Within DD-r2SCAN, Pt on Si's site next to S on Si's site in diamond cubic Si (space group Fd-3m) (net spin 1 μB at charge +1 and 2 μB at charge 0) (remark: the spin is unsure; such barriers missed their lab check, and real ones can be far lower) is found to have a Marcus capture barrier (electron capture at charge +1) of 0.29 eV and a Marcus capture barrier (hole capture at charge 0) of 0.62 eV.
Sb_Hf in HZO (HfZrO4) (space group Pc) (N↑ − N↓ equivalent to 1 μB at q = -2 and 0 μB at q = -3, higher-lying local minimum at q = -2) was studied in DD-r2SCAN (remark: one charge is never the lowest (negative U); the same atoms are lower as another defect; such barriers missed their lab check, and real ones can be far lower), where its Marcus capture barrier (electron capture at charge -2) equals 0.03 eV.